Compound & Theory & Remark & Thermochemical threshold E$_{th}$(0 K) [eV] \\
\hline
the gas-phase dissociative electron attachment e⁻ + SnMe2Cl2 → SnMe2Cl + Cl⁻ & CCSD(T)//ωB97X-D3(BJ) & not checked against measurements & 0.54 \\